* RhAg₅ (P4/mmm): r2SCAN average volume per atom 17 Å³/atom
* MgGe₂ (R3̄m): r2SCAN average volume per atom 21 Å³/atom
* pyrite-type GeN₂: r2SCAN+D3(BJ) average volume per atom 8 Å³/atom
* CaYCu₂Ge₂ (P3̄m1): PBEsol average volume per atom 19 Å³/atom